Q: What does HSE06 hybrid DFT give for the yttrium scandium rhodium selenide Y2ScRhSe6 (space group P2_1/c)?
A: The calculated minimum direct energy gap is 1.11 eV.